Compound	Symmetry	Case	Theory	Remark	Result
H-terminated Si(100)-(2×1), one H per dimer atom	-	etch step Cl(g) → Cl (on its neighbour Si), with the surface's Si-Si parted (the first reaction of Cl• near the Si-Si back bond of (*Si)2(*SiH)SiCl), surface area of 1.18 nm² per cell	RPBE//r2SCAN+rVV10	r2SCAN+rVV10 missed its lab check on barriers; a barrierless path may exist; another bond may react more easily; its electronic state is in doubt; semilocal DFT tends to lower or remove radicals' barriers; the etchant has already bound at the start; the path was followed in a higher electronic state; the saddle may be that of another motion	transition-state energy relative to the initial state of the path 0.10 eV
TaN	P-62m	(10-10) surface, ε-phase structure, 18.0 Å slab, with a stepped cut in a cell of 2.91 × 10.40 Å, on one of the slab's two faces, for the Ta atom 0.42 Å below the outermost atom	DFT-r2SCAN	r2SCAN probably overstates the clean faces' magnetism; may depend on the slab's thickness	partial charge from Bader analysis 2.38 e; nearest Ta–N separation 1.968 Å
cobalt disilicide	Fm-3m, No. 225	Y_Si	DFT-r2SCAN	-	q_Bader(Y) 1.44 e; Y magnetic moment 0 μ_B; Ω_rel 16.6 Å3; nearest Y–Co separation 2.47 Å; nearest Y–Si separation 2.80 Å
C₂H₄ on the (111) surface of iridium precovered with 5.8 nitrogen atoms per nm²	-	in-plane cell area 1.03 nm²	optB88-vdW//rev-vdW-DF2	the same calculation in rev-vdW-DF2 missed its lab check on clean surfaces	ΔE_ads (negative for stable adsorption) -1.08 eV; coverage-induced change in adsorption energy from the clean surface (positive if weaker) 0.27 eV
the gas-phase ligand exchange WO2Cl2 + SiF4 → WO2ClF + SiClF3	-	-	ωB97X-D3(BJ)	-	entropy of activation at 298 K with respect to the free reactants (singlet channel, 1 bar standard state) -165.1 J/(mol K); change in zero-point energy on going from the free reactants to the singlet transition state 2.0 kJ mol⁻¹
amorphous Si₄₂C₁₀O₆₄ cell representing H-free SiOC with 9 at.% C	-	reaction Si-C + H2S → Si-SH + H-C of one molecule with one Si-C bond, product end of the path, representative 1.93 Å Si–C bond, Si with 2 O and 2 C, departing C with 4 Si at 108°, 111° and 127° to the bond	r2SCAN+rVV10	the glass is a bond-switching model	Bader atomic charge Q of the attacked silicon centre 2.99 e; QTAIM charge of the leaving C atom -2.12 e; atoms-in-molecules (AIM) net charge of the molecule's sulfur -0.61 e; Bader charge q(H) of the transferred atom 0.05 e
gaseous AuBr2	-	name: gold dibromide	r2SCAN-D4//ωB97X-D3(BJ)	not checked against measurements; this method's vertical and adiabatic electronic energies are in an impossible order, so at least one is poor	vertical ionization energy 9.72 eV
amorphous In-Ga-Zn oxide (In:Ga:Zn = 2:3:1)	-	Zn atom (bonded to 3 O at 1.85 to 1.96 Å), defect-free, quenched sample 3	HSE06 on r2SCAN geometries	such values missed their lab check; a learned potential made the glass	electric quadrupole interaction constant C_Q(⁶⁷Zn) 48.9 MHz
diamond (carbon)	-	Pt_C, charge +1, spin 1/2, about C3v symmetry, nucleus: C with 3 C at 1.49 to 1.52 Å and 1 Pt at 1.86 Å, 3.12 Å from the atom with the most spin, mean of 3 alike	r2SCAN on HSE06 geometries	-	integrated spin magnetization in the atom's Voronoi volume 0.037 electrons
bare Mo₂N(001) in its β phase	-	ordered monolayer of the carboxylic acid C13H26O2 (R-COOH → RCOO* + ½ H2, R = dodecyl), coverage 3.69 molecules nm⁻², 2 per surface cell	optB88-vdW on rev-vdW-DF2 geometries	this kind of calculation missed its lab check; r2SCAN+rVV10's magnetism here may be an artefact; such changes were mostly too negative; noisy by about 0.05 eV	work function change upon coating -0.91 eV
individual Cu atom on the (100) surface of Ag	-	-	transition-state theory on PBEsol with r2SCAN+rVV10's prefactor	the same calculation in r2SCAN+rVV10 missed its lab check on barriers	site-to-site jump frequency per path along the easiest direction at 25 °C 1.1 s⁻¹; site-to-site jump frequency per path along the easiest direction at 100 °C 360 s⁻¹; site-to-site jump frequency per path along the easiest direction at 250 °C 270000 s⁻¹; site-to-site jump frequency per path along the easiest direction at 400 °C 1e+07 s⁻¹
added Ir atom in a-Ta₂O₅	-	defect charge +1, energetically preferred site of each cell, arithmetic mean over cells	DFT-r2SCAN	this method missed its lab check; a learned potential made the glass	nearest-neighbour distance from Ir 1.98 Å
a-InGaZnO₄ (6.9 OH/nm²)	-	band of the bend of OH bonded to Al and In (mixed with the bend of OH bonded to two Zn; the lower in wavenumber of 2 such; one mode per cell) at the reacting site before the step O-AlCl2* + H2O → O-AlCl(OH)* + HCl (earlier: AlCl3 monomer binds at O-H and loses Cl as HCl), in-plane cell area of 1.2 nm²	DFT-PBEsol	such values missed their lab check in r2SCAN+rVV10; one small patch, and a learned potential made the glass	harmonic frequency 963 1/cm
clean wurtzite ZnO(10-10)	-	N atom (in C6H18N3Sn; bonded to 2 C and Sn) of the adsorbed product of the step Sn(NMe2)4 → Sn(NMe2)3* + NMe2*, 0.75 nm⁻² coverage	r2SCAN on r2SCAN+rVV10 geometries	the product may have lower forms	ground-state partial charge on N from Bader analysis -1.28 e; Bader charge on N in the core-hole state, including the charge of the hole -1.20 e; Bader electrons gained by the adsorbate upon core-hole creation (overestimates the charge transfer) 0.25
the reaction SiH3Cl* → SiH2Cl* + H* on Si-terminated tetragonal MoSi2(112) precovered with 2.4 (CH3)3CN per nm²	-	1.65 nm² cell	harmonic transition-state theory on r2SCAN+rVV10//rev-vdW-DF2	the same calculation in rev-vdW-DF2 missed its lab check on clean surfaces' barriers	log10 of the forward rate coefficient in s⁻¹ at 200 °C 5.4; log10 of the forward rate coefficient in s⁻¹ at 300 °C 6.3; log10 of the forward rate coefficient in s⁻¹ at 400 °C 6.9; log₁₀(k_−1/s⁻¹), reverse step, per site with θ = 1 for each reacting adsorbate, T = 300 °C -1.1; log10 of the reactive sticking probability at 300 °C, assuming no blocking by the layer -6.1
amorphous MgSiO3	-	reaction Si-O + H2 → Si-H + H-O of one molecule with one Si-O bond, at one 1.73 Å bond picked as typical, with the attacked Si bonded to 4 O, and the leaving O to 2 Si and 1 Mg at angles of 94° and 158° to the bond	PBE0-D3(BJ) on r2SCAN+rVV10 geometries	not checked against measurements; a learned potential made the glass; the search is unsure in glasses with a metal	pre-reaction complex (PRC) formation energy from the free gas molecule and the empty glass host 0.94 eV
SiH₄* → SiH₃* + H* over Si-terminated NiSi₂(111) in the presence of 5.2 CH₂CHCH₂ per nm²	-	in-plane cell area 1.15 nm²	RPBE//rev-vdW-DF2	the surface itself rearranges; the layer has a lower arrangement that the search missed; the search may have missed a lower arrangement of the layer	activation energy of the reverse reaction from the separately adsorbed products 1.84 eV
•N=Si2 center near the interface of Si₃N₄ on Si(001)	-	3.3 angstroms inside the Si₃N₄ (amorphous) from interface 2	HISS	one site in one model; one charge is only metastable; the same calculation in HSE06 missed its lab check	+1/0 CTL with respect to the VBM of Si -0.64 eV; 0/-1 CTL with respect to the VBM of Si -0.10 eV
PtAl2	Fm-3m	Cr on Al's site	PBEsol on r2SCAN geometries	not checked against measurements	defect formation energy of dissolved Cr, chemical potentials fixed by bulk Cr and bulk Al 2.05 eV
Zn on B's site beside an adatom of H in free-standing monolayer h-BN	-	-	r2SCAN+rVV10	such values missed their lab check	(+1/0) thermodynamic transition level above the valence band edge -0.50 eV; charge-state transition energy E(+1/0) on the absolute vacuum scale -6.54 eV; (0/-1) thermodynamic transition level above the valence band edge 3.61 eV; charge-state transition energy E(0/-1) on the absolute vacuum scale -2.43 eV; (-1/-2) thermodynamic transition level above the valence band edge 5.49 eV; charge-state transition energy E(-1/-2) on the absolute vacuum scale -0.55 eV
V_O–2F complex near the a-Al₂O₃/β-Ga₂O₃(-201) interface	-	1.1 angstroms inside the Al₂O₃ (amorphous) from interface 1	DFT-r2SCAN	one site in one model; a lower structure may be missing; not checked against measurements	binding energy (positive if bound) relative to 2 separate atoms of interstitial F 5.2 Å into the amorphous Al2O3 (Fermi level at the VBM of β-Ga2O3) 4.88 eV
ScPtGa	Pnma, No. 62	-	LAK	not checked against measurements	ballistic conductance per unit area across the (001) plane 0.387 ×10¹⁵ S/m²; ballistic conductance per unit area across the (100) plane 0.636 ×10¹⁵ S/m²; ballistic conductance per unit area across the (010) plane 0.525 ×10¹⁵ S/m²; ballistic conductance per unit area across the (110) plane 0.603 ×10¹⁵ S/m²; ballistic conductance per unit area across the (101) plane 0.587 ×10¹⁵ S/m²; ballistic conductance per unit area across the (011) plane 0.500 ×10¹⁵ S/m²
SiH₃N(CH₃)₂ adsorbed on Si-terminated tetragonal WSi₂(112) precovered with 4.8 CH₃ per nm²	-	in-plane cell area 1.24 nm²	r2SCAN+rVV10//rev-vdW-DF2	the same calculation in rev-vdW-DF2 missed its lab check on clean surfaces; it binds differently on the clean surface	coverage-induced change in adsorption energy from the clean surface (positive if weaker) 1.09 eV
bare GaAs(110)	-	reaction Sb(CH3)3(g) → Sb(CH3)2* + CH3* (dissociative adsorption; Sb(CH3)2 goes to the As atom and CH3 to the Ga atom) at two bonded surface atoms (bare Ga and bare As), A = 1.35 nm² per surface cell	r2SCAN+rVV10	-	Bader charge of the reacting As atom at the transition state -0.77 e; Bader charge of the reacting Ga atom at the transition state 0.87 e; Bader charge of the reacting Sb atom at the transition state 1.16 e; Bader charge of the reacting C atom at the transition state -0.48 e
bare cobalt (0001) substrate	-	band of the C-N stretch of NH bonded to C and two Co (one mode per cell) at the reacting site after the step aniline → NHPh* + H* (aniline dissociates at a bond to H), in-plane cell area of 0.8 nm²	rev-vdW-DF2	not checked against measurements; the product may have lower forms	IR intensity per cell with the field normal to the surface 0.7 km/mol
monoclinic ZrO2	P21/c	Cl on O's site next to Mg on Zr's site, charge 0, spin 1/2, on the O site with 3 Zr at a mean 2.09 Å, about C1 symmetry, nucleus: Mg with 5 O at 1.95 to 2.45 Å and 1 Cl at 2.34 Å, part of the defect, 2.33 Å from the atom with the most spin	DFT-HSE06	this charge is never the stable one; the isotropic part lacks core polarization	smallest-magnitude principal value of the ²⁵Mg hyperfine tensor 0.85 MHz; principal value of A(²⁵Mg) with the second-largest magnitude 1.47 MHz; largest-magnitude principal value of the ²⁵Mg hyperfine tensor 1.61 MHz
α-alumina	R-3c, No. 167	C_O, total magnetic moment 1 μB for q = -1 and 0 μB for q = -2, metastable configuration at q = -2	DFT-HSE06	such energies were too low in their lab check	vertical emission energy for radiative electron capture at charge state -1 1.24 eV; E_opt (vertical), electron photoionization to the conduction band from charge -2 3.87 eV; Eem^vert (h⁺ capture, initial q = -2) 4.25 eV; E_opt (vertical), hole photoionization to the valence band from charge -1 6.88 eV
aqueous reaction of H₃PO₄ with B(OH)₂-OSi(OH)₃ (a model cluster for borosilicate glass) that breaks the B–O bond	-	microsolvated by 6 extra waters, 1 mol/L etchant, associative route	LC-ωPBE-D3(BJ)/SMD//B3LYP-D4	this method missed its lab check; the change with temperature is unreliable	log10 of the Eyring rate constant per bond (s⁻¹) at 80 °C and 1 M etchant 2.4; log10 of the Eyring rate constant per bond (s⁻¹) at 160 °C and 1 M etchant 2.3
GaN capped with Si₃N₄ on its polar surfaces	-	N vacancy (charge +1; 3.4 Å into the amorphous Si3N4 from the interface at the Ga face (0001) of GaN; nearest its centre are Si at 1.6 Å, Si at 1.6 Å and Si at 2.2 Å) in a stack	PBEsol on HSE06 geometries	atoms' shifts narrowly missed their lab check; one small model of the interface	Si 2p ΔBE due to the defect (initial state, single atom, r = 3.3 Å from the defect centre) 0.52 eV; Si 2p ΔBE due to the defect (initial state, single atom, r = 3.4 Å from the defect centre) 0.49 eV
the aqueous equilibrium [Bi(C2H7O7P2)(H2O)7]²⁺ ⇌ [Bi(C2H6O7P2)(H2O)6]⁺ + H2O + H⁺	-	ligand, in any protonation state: 1-hydroxyethane-1,1-diphosphonate	PBE0-D3(BJ)/SMD//B3LYP-D4 with 12 explicit outer waters	the same calculation in ωB97M-V/SMD missed its lab check; the method's mean absolute error on like measurements is 2.2 log units	−log Ka at 25 °C -4.0
bare (10-10) face of AlN	-	Cl atom (in Cl3Si; bonded to Si, and to Al of the surface; Cl-Si 2.14 Å, Cl-surface Al 2.42 Å) of the adsorbed product of the step Si2Cl6 → SiCl3* + SiCl3* (SiCl3 = trichlorosilyl), 1.08 nm⁻² coverage	HSE06 ΔSCF on r2SCAN+rVV10 geometries	not checked against measurements; the product may have lower forms	chemical shift ΔEb of the chlorine 2p3/2 binding energy relative to chlorine bonded to silicon in Si₂Cl₆ vapour -0.72 eV
4H-silicon carbide	-	P_C-V_Si, 4H polytype, charge -3, C3v symmetry, atom: the defect's P, with 3 Si as neighbours	DFT-r2SCAN	-	single-atom spring constant k_max along the stiffest direction with all other atoms clamped 20.4 eV/Å²; second-largest eigenvalue of the single-atom Hessian (all other atoms frozen) 20.2 eV/Å²; self-force constant along the softest principal axis with the rest of the lattice frozen 12.2 eV/Å²